First-principles data

Within PBEsol, KLiTe in P4/nmm (+2% uniaxial strain along [001], other dimensions held) is found to have an E_strain of 0.747 meV atom⁻¹ and a uniaxial stress (+ tensile, − compressive) of 0.599 GPa.
Within HSE06, silicon-I is found to have a calculated band-gap energy of 1.17 eV. When it is measured, the band gap is 1.11 eV (diamond structure).
cubic perovskite cesium cadmium chloride was studied in PBEsol+D3, where its effective mass of electrons equals 0.24 m_e.
Within r²SCAN, SnAu2Hf in Fm-3m is found to have an E_f of -0.26 eV atom⁻¹.